Formula; Space group; Theory; Remark; Result
Mg4La4N4SO3; Cm; MACE-MPA-0 (machine-learned potential); -; maximum zone-centre phonon frequency ω_max of the modelled cell 502.1 1/cm
Ta6WCo5; Immm; EAM (force field); not the ground state; maximum zone-centre phonon frequency ω_max of the modelled cell 234.2 1/cm
BiSbTe2O7; C2; MACE-MPA-0+D3(BJ) (machine-learned potential); -; maximum zone-centre phonon frequency ω_max of the modelled cell 668.4 1/cm
AgRa2ReS4O2; I4/mmm; PET-MAD-S 1.6 (machine-learned potential); -; maximum zone-centre phonon frequency ω_max of the modelled cell 830.4 1/cm
BaPbAlBiO6; F-43m; SevenNet-l3i5 (machine-learned potential); -; maximum zone-centre phonon frequency ω_max of the modelled cell 678.6 1/cm
Ag2BaFeV2O8; P-3m1; MACE-MPA-0 (machine-learned potential); -; maximum zone-centre phonon frequency ω_max of the modelled cell 830.2 1/cm
Cd4Sn4SeS5Te2; I4mm; SevenNet-l3i5 (machine-learned potential); -; maximum zone-centre phonon frequency ω_max of the modelled cell 242.3 1/cm
CuAgB2F10; P4; SevenNet-l3i5 (machine-learned potential); -; maximum zone-centre phonon frequency ω_max of the modelled cell 989.5 1/cm
Y3In3Se2S4; P1; PET-OMat-S (machine-learned potential); -; "maximum zone-centre phonon frequency ω_max of the modelled cell 251.3 1/cm; isotropic Poisson ratio (VRH) 0.232; longitudinal wave speed c_L in a polycrystal 2.796 km/s; speed of sound (shear waves, polycrystal) 1.652 km/s; Debye temperature (elastic) 179.9 K"
BaPbCu4O4; I-4m2; MACE-MPA-0 (machine-learned potential); -; maximum zone-centre phonon frequency ω_max of the modelled cell 568.8 1/cm
Ca2Ag3AuGe2S4Se4; P2; PET-MAD-S 1.6 (machine-learned potential); doubtful: it relaxed to a cell whose proportions differ from the given one's by over 8%; "maximum zone-centre phonon frequency ω_max of the modelled cell 358.7 1/cm; CaAu2GeS2Se2–CaAg2GeS2Se2 mixing energy (C2 endmembers as reference) 5.026 meV per atom"
ordered MgTe0.75S0.25; Amm2; PET-MAD-S 1.6+D3(BJ) (machine-learned potential); -; maximum zone-centre phonon frequency ω_max of the modelled cell 325.4 1/cm
SnPb3F12; P4/mmm; PET-MAD-S 1.6 (machine-learned potential); -; "maximum zone-centre phonon frequency ω_max of the modelled cell 577.5 1/cm; SnF3–PbF3 mixing energy (Fm-3m endmembers as reference) -122.3 meV per atom"
ZrTi3N4H4; I4mm; GGA-PBEsol; -; maximum zone-centre phonon frequency ω_max of the modelled cell 1093 1/cm
ordered Hf0.5Zr0.5Se5; Amm2; rVV10; -; "maximum zone-centre phonon frequency ω_max of the modelled cell 282.1 1/cm; ZrSe5–HfSe5 mixing energy (Cmcm endmembers as reference) 0.051 meV per atom"
Cu2BiSbS2F4; Amm2; PET-MAD-S 1.6 (machine-learned potential); -; maximum zone-centre phonon frequency ω_max of the modelled cell 437.2 1/cm
Na3LiCa4Tl4Sn4; P-43m; PET-MAD-S 1.6 (machine-learned potential); -; "maximum zone-centre phonon frequency ω_max of the modelled cell 255.6 1/cm; NaCaTlSn–LiCaTlSn mixing energy (F-43m endmembers as reference) -3.879 meV per atom"
La4Au6CuAgAl8; I-42m; SevenNet-0 (machine-learned potential); -; "maximum zone-centre phonon frequency ω_max of the modelled cell 279.0 1/cm; La2Au3AgAl4–La2Au3CuAl4 mixing energy (P-4m2 endmembers as reference) -3.227 meV per atom"
BaPb3Se3S; I4/mmm; SevenNet-0 (machine-learned potential); -; maximum zone-centre phonon frequency ω_max of the modelled cell 189.7 1/cm
ordered BiSe0.75S1.25; Cm; PET-OMAD-S+D3(BJ) (machine-learned potential); -; "maximum zone-centre phonon frequency ω_max of the modelled cell 384.8 1/cm; BiSe2–BiS2 mixing energy (C2/m endmembers as reference) 11.88 meV per atom"
CaGa2P2O7; R32; MACE-MPA-0 (machine-learned potential); -; maximum zone-centre phonon frequency ω_max of the modelled cell 941.5 1/cm
Sr4LiHgPd8Sb6; I-42m; PET-OMAD-S (machine-learned potential); -; "maximum zone-centre phonon frequency ω_max of the modelled cell 319.2 1/cm; Sr2LiPd4Sb3–Sr2HgPd4Sb3 mixing energy (P-4m2 endmembers as reference) 1.325 meV per atom"
Ru4Co3Ir5; C2; MACE-MPA-0 (machine-learned potential); -; "maximum zone-centre phonon frequency ω_max of the modelled cell 193.8 1/cm; RuCo2–RuIr2 mixing energy (Immm endmembers as reference) -8.501 meV per atom"
Ba4SiGeTe8; Pm; PET-OMat-S (machine-learned potential); -; "maximum zone-centre phonon frequency ω_max of the modelled cell 345.4 1/cm; Ba2SiTe4–Ba2GeTe4 mixing energy (P21/m endmembers as reference) 0.326 meV per atom"
Ba4HfSn2RuO12; R-3m; MACE-MPA-0 (machine-learned potential); -; "maximum zone-centre phonon frequency ω_max of the modelled cell 781.3 1/cm; Ba4HfRu3O12–Ba4HfSn3O12 mixing energy (R-3m endmembers as reference) -7.315 meV per atom"
PdPtNi6B4; Amm2; PET-OMat-S (machine-learned potential); -; "maximum zone-centre phonon frequency ω_max of the modelled cell 572.9 1/cm; PdNi3B2–PtNi3B2 mixing energy (Fmm2 endmembers as reference) -0.366 meV per atom"
LiZrCuAu3; R3m; MACE-MPA-0 (machine-learned potential); -; maximum zone-centre phonon frequency ω_max of the modelled cell 295.4 1/cm
Na2WO4; R-3; r²SCAN; -; maximum zone-centre phonon frequency ω_max of the modelled cell 951.9 1/cm
Ag4Au4Ga2Sb; C2/m; r²SCAN; -; maximum zone-centre phonon frequency ω_max of the modelled cell 159.2 1/cm
Ac2O2BrCl; P4mm; r²SCAN; -; "maximum zone-centre phonon frequency ω_max of the modelled cell 492.4 1/cm; AcOBr–AcOCl mixing energy (P4/nmm endmembers as reference) 4.990 meV per atom"
Ba4Ru4As3P; I4mm; PET-OMat-S (machine-learned potential); -; "maximum zone-centre phonon frequency ω_max of the modelled cell 347.0 1/cm; BaRuP–BaRuAs mixing energy (P4/nmm endmembers as reference) 2.190 meV per atom"
MnCr3Al4B4; Cm; PET-OMat-S (machine-learned potential); -; "maximum zone-centre phonon frequency ω_max of the modelled cell 921.2 1/cm; MnAlB–CrAlB mixing energy (Cmmm endmembers as reference) -4.683 meV per atom"